Simulation summary

oxygen interstitial in an amorphous HfO2 capacitor stack with Pt(111) electrodes, depth in electrode 2.9 Å (from interface 1), sheet density 9.9×10¹³ cm⁻² by LAK (remark: one site in one model; run without spin; not checked against measurements) -> E^f at EF of the metal electrode, vs. O2 molecules 0.97 eV
O interstitial in a TiN(001)/monoclinic ZrO2(010)/TiN(001) stack containing 5.5 additional O per nm², sheet concentration of 9.2×10¹³ cm⁻² in monoclinic-phase ZrO2, located 8.1 Å from the electrode's outer atomic plane at interface 1 by r2SCAN meta-GGA (remark: one site in one model; a lone defect's would differ; only one void was searched; not checked against measurements) -> E^f at EF of the metal electrode, vs. O2 molecules -0.74 eV